DFT results

- AlPO4 (I-4): GLLB-SC effective mass of electrons 0.61 m₀
- argutite (GeO2), -0.5% biaxial strain in the (001) plane: PBE+D3(BJ)-ATM effective mass of electrons 0.22 m₀
- PbZrO3 (Pm-3m), on the lattice of PbTiO3: DFT (LDA) effective mass of electrons 0.24 m₀
- double perovskite Cs2AgInF6 (Fm-3m), +3% uniaxial strain along [001]: DFT-PBE effective mass of electrons 0.44 m₀
- ordered Sn0.2Ge0.8S0.2Te0.8 (R3m), +1.5% uniaxial strain along [11-20]: rev-vdW-DF2 effective mass of electrons 0.25 m₀
- HfO2, sheet: revPBE effective mass of electrons 1.44 m₀
- Ba2TiSnO6 (P4/mmm), on the lattice of Sr2TiSnO6: DFT (LDA) (remark: doubtful) effective mass of electrons 0.60 m₀
- GaTe, isolated sheet: SCAN effective mass of electrons 0.27 m₀
- BaSrHf2O6 (P4/mmm), +2.4% uniaxial strain along [001]: rev-vdW-DF2 effective mass of electrons 0.46 m₀
- Al4PAs3 (R3m): DFT (LDA) effective mass of electrons 0.31 m₀
- LuSc5Ta2O14 (C2): DFT-PBEsol (remark: doubtful) effective mass of electrons 1.89 m₀
- BaPbZr2O6 (Pmm2), +1.6% uniaxial strain along [001]: DFT-PBEsol effective mass of electrons 0.68 m₀
- ordered GeZr0.5Ti0.5O3 (I4mm): DFT (LDA) effective mass of electrons 0.44 m₀
- La2ScAlO6 (P4/mmm): DFT-PBE effective mass of electrons 0.66 m₀
- Nb2O5 (Pmmn): DFT-r2SCAN effective mass of electrons 0.66 m₀; vs experiment: Nb2O5 (α): electron mass 4 m_e (oxygen-deficient, n-type, Seebeck effect)
- anatase-type SnO2, +2.4% biaxial strain in the (001) plane: DFT-r2SCAN effective mass of electrons 0.25 m₀; vs experiment: unstrained SnO2 (P42/mnm): electron mass 0.3 m_e (density-of-states)